First-principles data

caesium hydride (CsH) (Pm-3m, No. 221), (111) in-plane biaxial strain of +2%
functional: GW (G0W0@PBE)
theoretical band gap Eg: 4.41 eV
experimental value: CsH (Fm-3m): band gap 4.4 eV (at zero pressure)

ordered In0.375Ga0.5Al0.125As (Pm, No. 6)
functional: B1WC
theoretical band gap Eg: 0.66 eV

MgIn2HfN4 (P2/m, No. 10)
functional: PBEsol
theoretical band gap Eg: 1.63 eV

PbSi4O9 (P-6c2)
functional: PBEsol
theoretical band gap Eg: 3.28 eV

ZrNbPd12Sb2 (I4/mmm, No. 139), [100] axis strained uniaxially by +1.6%
functional: r2SCAN+SOC
theoretical band gap Eg: 0.00 eV

C10H8Br2Cl2N2Pt (P-1, No. 2)
functional: N12-SX
theoretical band gap Eg: 3.06 eV

Y4SeO2 (R-3m, No. 166)
functional: optB88-vdW
theoretical band gap Eg: 0.00 eV

ScZr8 (P6/mmm, No. 191)
functional: HSE06
theoretical band gap Eg: 0.00 eV